DFT results

| Formula | Space group | System | Theory | Remark | Result |
|---|---|---|---|---|---|
| CaPdAl2 | Cmcm | element: H | r2SCAN meta-GGA | - | mean binding energy of hydrogen in the interstices 0.26 eV/atom; volumetric strain ΔV/V0 due to filling with H 2.4 %; number of H atoms inserted per formula unit 1; ΔE vs. competing phases (H-filled host) 107 meV atom⁻¹; absolute value of the volume change per inserted hydrogen atom 1.9 Å3 |
| Cu1 In3 Lu3 Zn2 | P6̄2m | element: H | r2SCAN meta-GGA | - | mean binding energy of hydrogen in the interstices 0.29 eV/atom; volumetric strain ΔV/V0 due to filling with H 0.3 %; ΔE vs. competing phases (H-filled host) 49 meV atom⁻¹; absolute value of the volume change per inserted hydrogen atom 0.2 Å3; avg. E_bind of H inserted into the host 0.29 eV |
| Er2 Ge1 Rh3 | R3̄m | element: H | r2SCAN meta-GGA | 4f levels left out | mean binding energy of hydrogen in the interstices 0.19 eV/atom; volumetric strain ΔV/V0 due to filling with H 7.1 %; number of H atoms inserted per formula unit 2; ΔE vs. competing phases (H-filled host) 77 meV atom⁻¹; average volume change per H atom added 3.7 Å3 |
| NpNi4Hg | F-43m | element: H | r2SCAN meta-GGA | - | mean binding energy of hydrogen in the interstices -0.01 eV/atom; volumetric strain ΔV/V0 due to filling with H 6.4 %; number of H atoms inserted per formula unit 1; ΔE vs. competing phases (H-filled host) 61 meV atom⁻¹; average volume change per H atom added 5.5 Å3 |
| ErRh2Cd | Fm-3m | element: H | r2SCAN meta-GGA | 4f levels left out | mean binding energy of hydrogen in the interstices 0.34 eV/atom; volumetric strain ΔV/V0 due to filling with H 5.1 %; number of H atoms inserted per formula unit 1; ΔE vs. competing phases (H-filled host) 29 meV atom⁻¹; average volume change per H atom added 3.5 Å3 |
| Ca2 In1 Pd2 | C2/c | - | r2SCAN meta-GGA | - | mean binding energy of hydrogen in the interstices 0.24 eV/atom; volumetric strain ΔV/V0 due to filling with H 5.0 %; number of H atoms inserted per formula unit 2; ΔE vs. competing phases (H-filled host) 76 meV atom⁻¹; avg. E_bind of H inserted into the host 0.24 eV |